Task: estimate the DFT-PBEsol result for rhombohedral SnZnNi3Tb (R3m, no. 160).
Answer: formation energy from the elements -0.4 eV per atom

Q: What does DFT (r2SCAN) give for LuSbO4 (P2/c)?
A: The crystal density is 8.03 g/cm3, the energy relative to the most stable decomposition products is 18 meV atom⁻¹ and the atomization energy per atom is 5.62 eV per atom.